{"formula": "aluminum phosphorus silicon oxide glass (Al0.78P0.12Si0.1O1.67)", "xc": "r2SCAN+rVV10", "remark": "a learned potential made the glass; this method failed its lab check; its conductivities tend to be low", "κAF at 100 K [W m⁻¹ K⁻¹]": 0.478, "κAF at 150 K [W m⁻¹ K⁻¹]": 0.734, "κAF at 200 K [W m⁻¹ K⁻¹]": 0.931, "κAF at 250 K [W m⁻¹ K⁻¹]": 1.08, "κAF at 400 K [W m⁻¹ K⁻¹]": 1.32, "κAF at 500 K [W m⁻¹ K⁻¹]": 1.41}
{"formula": "Te-As-Ge glass (38 at.% As and 22 at.% Ge, balance Te)", "xc": "r2SCAN+rVV10", "remark": "a learned potential made the glass; this method failed its lab check; its conductivities tend to be low", "κAF at 600 K [W m⁻¹ K⁻¹]": 0.141}